DFT results

Crystal, Method, Remark, "Adsorption energy at the most stable site, relative to the isolated atom (positive = bound) [eV]", ETS − E_free atom for penetration through the sheet [eV], Most favourable site energy per Nb atom relative to bulk Nb [eV], Energy change on moving one Nb atom from the bulk to the transition state for crossing the sheet [eV], Energy relative to an adatom on the pristine sheet at its deepest site [eV], Relative energy of the pass-through transition state (zero: adatom on pristine sheet) [eV]
"isolated Nb atom on defective free-standing ML 1T-HfS2 (one V_S, upper S sublayer)", r²SCAN+rVV10, this method missed its lab check, 5.07, -2.31, 1.70, 4.45, -0.62, 2.13